[HSE06+D3(BJ)] O dangling bond (backed by two Hf) near the interface of amorphous HfO₂ on monolayer MoS₂, 1.2 Å deep in a-HfO₂, measured from interface 1 (remark: one site in one model; a metastable level; the glass itself may hold the carrier; this method missed its lab check; includes rebonding): vertical level above valence band of monolayer MoS2 (charge 0 to -1) = 1.74 eV, E(q = -1, geometry of q = 0) − E(q = -1, relaxed geometry) = 1.68 eV, total mass-weighted displacement, 0/-1 = 10.4 amu^½ Å